Calculated properties

PtCu in P4mm / MEAM (force field) / cell volume per atom 14 Å³/atom
trigonal Sn3GeSi2 in #156, V_Ge[0] defect, supercell size: 24 atoms, reference: pure elements / SevenNet-0 (machine-learned potential) / defect formation energy 0.9 eV
tetragonal ordered Zr0.5Ti1.5NbN3 in #123 / r2SCAN / density of states N(E) averaged over approximately E_F ± 0.4 eV 0.430 states/eV per atom
trigonal CrMnTe2 in #164, (11-20) slab, 6.3-Å-thick slab / PBE / workfunction 4.3 eV